Simulation summary

- glassy TiSi2O6, one HCl molecule, most stable site in a single supercell, center 2.46 Å from the nearest unperturbed host atom, shortest guest–host distance d(H–O) = 1.63 Å, static: r²SCAN+rVV10 (remark: a learned potential made the glass; for the intact gas, which may also react with the glass) Bader charge of the molecule -0.01 e, bond length in the molecule 1.329 Å, largest displacement of an atom of the glass 0.34 Å, strain energy of the glass 0.42 eV